Computed values

gaseous IrH(PF3)4, 10 Pa partial pressure, N2 buffer gas at 100 Pa; unimolecular rate theory on ωB97M(2)//PBE0-D3(BJ) (remark: the same calculation in ωB97M-V missed its lab check on main-group rates); log10 of an upper bound on the total one-step unimolecular decomposition rate in s⁻¹ (100 °C) -4.1; log10 of an upper bound on the total one-step unimolecular decomposition rate in s⁻¹ (200 °C) 1.1; log10 of an upper bound on the total one-step unimolecular decomposition rate in s⁻¹ (300 °C) 4.5; log10 of an upper bound on the total one-step unimolecular decomposition rate in s⁻¹ (400 °C) 6.3; temperature at which an upper bound on the total one-step unimolecular decomposition rate reaches 0.01 s⁻¹ 135 °C
gaseous Ru(CH2CHCHCH2)(CO)3, 10 Pa partial pressure, N2 buffer gas at 100 Pa; unimolecular rate theory on r2SCAN-D4//PBE0-D3(BJ) (remark: the same calculation in ωB97M-V missed its lab check on main-group rates); log10 of an upper bound on the total one-step unimolecular decomposition rate in s⁻¹ (100 °C) -7.2; log10 of an upper bound on the total one-step unimolecular decomposition rate in s⁻¹ (200 °C) -1.7; log10 of an upper bound on the total one-step unimolecular decomposition rate in s⁻¹ (300 °C) 1.8; log10 of an upper bound on the total one-step unimolecular decomposition rate in s⁻¹ (400 °C) 4.1; temperature at which an upper bound on the total one-step unimolecular decomposition rate reaches 0.01 s⁻¹ 195 °C
gaseous WO2I, 10 Pa partial pressure, N2 buffer gas at 100 Pa; unimolecular rate theory on ωB97M(2)//PBE0-D3(BJ) (remark: the same calculation in ωB97M-V missed its lab check on main-group rates); log10 of an upper bound on the total one-step unimolecular decomposition rate in s⁻¹ (100 °C) -33.3; log10 of an upper bound on the total one-step unimolecular decomposition rate in s⁻¹ (200 °C) -23.7; log10 of an upper bound on the total one-step unimolecular decomposition rate in s⁻¹ (300 °C) -17.5; log10 of an upper bound on the total one-step unimolecular decomposition rate in s⁻¹ (400 °C) -13.3
gaseous Sc(Me-amd)Cp2, 10 Pa in 100 Pa of N2, Me-amd: N,N'-dimethylacetamidinate; unimolecular rate theory on ωB97M(2)//PBE0-D3(BJ) (remark: the same calculation in ωB97M-V missed its lab check on main-group rates; faster routes may be missing); log10 of an upper bound on the total one-step unimolecular decomposition rate in s⁻¹ (100 °C) -22.2; log10 of an upper bound on the total one-step unimolecular decomposition rate in s⁻¹ (200 °C) -14.4; log10 of an upper bound on the total one-step unimolecular decomposition rate in s⁻¹ (300 °C) -9.6; log10 of an upper bound on the total one-step unimolecular decomposition rate in s⁻¹ (400 °C) -6.1; temperature at which an upper bound on the total one-step unimolecular decomposition rate reaches 0.01 s⁻¹ 575 °C
gaseous Cl2, 10 Pa partial pressure, N2 buffer gas at 100 Pa; unimolecular rate theory on CCSD(T)//PBE0-D3(BJ) (remark: the same calculation in ωB97M-V missed its lab check on main-group rates); log10 of an upper bound on the total one-step unimolecular decomposition rate in s⁻¹ (100 °C) -24.6; log10 of an upper bound on the total one-step unimolecular decomposition rate in s⁻¹ (200 °C) -18.0; log10 of an upper bound on the total one-step unimolecular decomposition rate in s⁻¹ (300 °C) -13.7; log10 of an upper bound on the total one-step unimolecular decomposition rate in s⁻¹ (400 °C) -10.7
gaseous IrF5, 10 Pa partial pressure, N2 buffer gas at 100 Pa; unimolecular rate theory on ωB97M(2)//PBE0-D3(BJ) (remark: the same calculation in ωB97M-V missed its lab check on main-group rates); log10 of an upper bound on the total one-step unimolecular decomposition rate in s⁻¹ (100 °C) -9.3; log10 of an upper bound on the total one-step unimolecular decomposition rate in s⁻¹ (200 °C) -4.3; log10 of an upper bound on the total one-step unimolecular decomposition rate in s⁻¹ (300 °C) -1.3; log10 of an upper bound on the total one-step unimolecular decomposition rate in s⁻¹ (400 °C) 0.7; temperature at which an upper bound on the total one-step unimolecular decomposition rate reaches 0.01 s⁻¹ 270 °C
gaseous Ti(C6H6)2, 10 Pa partial pressure, N2 buffer gas at 100 Pa; unimolecular rate theory on PBE0-D3(BJ) (remark: the same calculation in ωB97M-V missed its lab check on main-group rates; the fastest channel needs a change of spin, so may be far slower; a ground state's spin is unsure); log10 of an upper bound on the total one-step unimolecular decomposition rate in s⁻¹ (100 °C) -22.1; log10 of an upper bound on the total one-step unimolecular decomposition rate in s⁻¹ (200 °C) -13.1; log10 of an upper bound on the total one-step unimolecular decomposition rate in s⁻¹ (300 °C) -7.3; log10 of an upper bound on the total one-step unimolecular decomposition rate in s⁻¹ (400 °C) -3.2; temperature at which an upper bound on the total one-step unimolecular decomposition rate reaches 0.01 s⁻¹ 435 °C
gaseous CF3CHO, 10 Pa partial pressure, N2 buffer gas at 100 Pa; unimolecular rate theory on PBE0-D3(BJ) (remark: the same calculation in ωB97M-V missed its lab check on main-group rates; faster routes may be missing); log10 of an upper bound on the total one-step unimolecular decomposition rate in s⁻¹ (100 °C) -28.0; log10 of an upper bound on the total one-step unimolecular decomposition rate in s⁻¹ (200 °C) -18.6; log10 of an upper bound on the total one-step unimolecular decomposition rate in s⁻¹ (300 °C) -12.6; log10 of an upper bound on the total one-step unimolecular decomposition rate in s⁻¹ (400 °C) -8.5; temperature at which an upper bound on the total one-step unimolecular decomposition rate reaches 0.01 s⁻¹ 675 °C
gaseous MoCp(CO)2(NO), 10 Pa in 100 Pa of N2; unimolecular rate theory on ωB97M-V//PBE0-D3(BJ) (remark: this method missed its lab check on main-group rates; a ground state's spin is unsure); log10 of an upper bound on the total one-step unimolecular decomposition rate in s⁻¹ (100 °C) -9.8; log10 of an upper bound on the total one-step unimolecular decomposition rate in s⁻¹ (200 °C) -3.8; log10 of an upper bound on the total one-step unimolecular decomposition rate in s⁻¹ (300 °C) 0.0; log10 of an upper bound on the total one-step unimolecular decomposition rate in s⁻¹ (400 °C) 2.7; temperature at which an upper bound on the total one-step unimolecular decomposition rate reaches 0.01 s⁻¹ 245 °C
gaseous Sc(acac)3, 10 Pa in 100 Pa of N2, acac: acetylacetonate; unimolecular rate theory on r2SCAN-D4//PBE0-D3(BJ) (remark: the same calculation in ωB97M-V missed its lab check on main-group rates); log10 of an upper bound on the total one-step unimolecular decomposition rate in s⁻¹ (100 °C) -19.9; log10 of an upper bound on the total one-step unimolecular decomposition rate in s⁻¹ (200 °C) -11.4; log10 of an upper bound on the total one-step unimolecular decomposition rate in s⁻¹ (300 °C) -5.9; log10 of an upper bound on the total one-step unimolecular decomposition rate in s⁻¹ (400 °C) -2.1; temperature at which an upper bound on the total one-step unimolecular decomposition rate reaches 0.01 s⁻¹ 405 °C
gaseous WO2F, 10 Pa partial pressure, N2 buffer gas at 100 Pa; unimolecular rate theory on CCSD(T)//PBE0-D3(BJ) (remark: the same calculation in ωB97M-V missed its lab check on main-group rates); log10 of an upper bound on the total one-step unimolecular decomposition rate in s⁻¹ (100 °C) -67.1; log10 of an upper bound on the total one-step unimolecular decomposition rate in s⁻¹ (200 °C) -50.1; log10 of an upper bound on the total one-step unimolecular decomposition rate in s⁻¹ (300 °C) -39.2; log10 of an upper bound on the total one-step unimolecular decomposition rate in s⁻¹ (400 °C) -31.5
gaseous MoO2Br, 10 Pa partial pressure, N2 buffer gas at 100 Pa; unimolecular rate theory on ωB97M(2)//PBE0-D3(BJ) (remark: the same calculation in ωB97M-V missed its lab check on main-group rates); log10 of an upper bound on the total one-step unimolecular decomposition rate in s⁻¹ (100 °C) -41.0; log10 of an upper bound on the total one-step unimolecular decomposition rate in s⁻¹ (200 °C) -29.7; log10 of an upper bound on the total one-step unimolecular decomposition rate in s⁻¹ (300 °C) -22.4; log10 of an upper bound on the total one-step unimolecular decomposition rate in s⁻¹ (400 °C) -17.4
gaseous TaI3, 10 Pa partial pressure, N2 buffer gas at 100 Pa; unimolecular rate theory on PBE0-D3(BJ) (remark: the same calculation in ωB97M-V missed its lab check on main-group rates; a ground state's spin is unsure); log10 of an upper bound on the total one-step unimolecular decomposition rate in s⁻¹ (100 °C) -30.0; log10 of an upper bound on the total one-step unimolecular decomposition rate in s⁻¹ (200 °C) -21.0; log10 of an upper bound on the total one-step unimolecular decomposition rate in s⁻¹ (300 °C) -15.3; log10 of an upper bound on the total one-step unimolecular decomposition rate in s⁻¹ (400 °C) -11.3
gaseous Si2H6, 10 Pa partial pressure, N2 buffer gas at 100 Pa; unimolecular rate theory on PBE0-D3(BJ) (remark: the same calculation in ωB97M-V missed its lab check on main-group rates); log10 of an upper bound on the total one-step unimolecular decomposition rate in s⁻¹ (100 °C) -16.7; log10 of an upper bound on the total one-step unimolecular decomposition rate in s⁻¹ (200 °C) -9.8; log10 of an upper bound on the total one-step unimolecular decomposition rate in s⁻¹ (300 °C) -5.4; log10 of an upper bound on the total one-step unimolecular decomposition rate in s⁻¹ (400 °C) -2.5; temperature at which an upper bound on the total one-step unimolecular decomposition rate reaches 0.01 s⁻¹ 420 °C
gaseous WOI4, 10 Pa partial pressure, N2 buffer gas at 100 Pa; unimolecular rate theory on CCSD(T)//PBE0-D3(BJ) (remark: the same calculation in ωB97M-V missed its lab check on main-group rates); log10 of an upper bound on the total one-step unimolecular decomposition rate in s⁻¹ (100 °C) -0.6; log10 of an upper bound on the total one-step unimolecular decomposition rate in s⁻¹ (200 °C) 2.0; log10 of an upper bound on the total one-step unimolecular decomposition rate in s⁻¹ (300 °C) 3.5; log10 of an upper bound on the total one-step unimolecular decomposition rate in s⁻¹ (400 °C) 4.5; temperature at which an upper bound on the total one-step unimolecular decomposition rate reaches 0.01 s⁻¹ 65 °C
gaseous BBr3, 10 Pa in 100 Pa of N2; unimolecular rate theory on CCSD(T)//PBE0-D3(BJ) (remark: the same calculation in ωB97M-V missed its lab check on main-group rates); log10 of an upper bound on the total one-step unimolecular decomposition rate in s⁻¹ (100 °C) -43.2; log10 of an upper bound on the total one-step unimolecular decomposition rate in s⁻¹ (200 °C) -31.4; log10 of an upper bound on the total one-step unimolecular decomposition rate in s⁻¹ (300 °C) -23.8; log10 of an upper bound on the total one-step unimolecular decomposition rate in s⁻¹ (400 °C) -18.5